Q: What does HSE06@PBE give for rhombohedral ordered Na0.5Li0.5Cl [R-3m, No. 166]?
A: The calculated band-gap energy is 6.72 eV.